Computed values

NbKS3 (Amm2, #38), uniaxial strain ε = -2.4% along [001] / LDA / strain energy: 2.201 meV/atom / σ (uniaxial, tension positive): -1.228 GPa